Task: estimate the r2SCAN result for a pair made of the N self-interstitial and a Ga atom occupying an Al lattice site (Nᵢ–Ga_Al) in aluminum nitride (charge +3, atom: Al with 5 N at 1.84 to 2.30 Å and 3 Al at 2.59 to 2.60 Å, 2.3 Å from the defect).
Answer: net Bader charge on Al in the ground state 2.41 e and defect-induced change in the Bader charge on aluminum 0.00 e

Q: What does r²SCAN on r²SCAN+rVV10 geometries give for an Al atom (bonded to 3 O, and to O of the surface) of intact adsorbed Al(OiPr)3 on hydroxylated α-Al₂O₃ (0001) facet with bridge-bonded OH at a surface concentration of 15.3/nm² (adsorbed at an areal density of 0.73/nm²)?
A: The net Bader charge of the aluminum atom in the ground state is 2.48 e, the Bader charge on Al in the core-hole state, including the charge of the hole is 2.96 e and the change in adsorbate Bader electron population from the ground state to the core-hole state (overestimates electron transfer) is 0.17.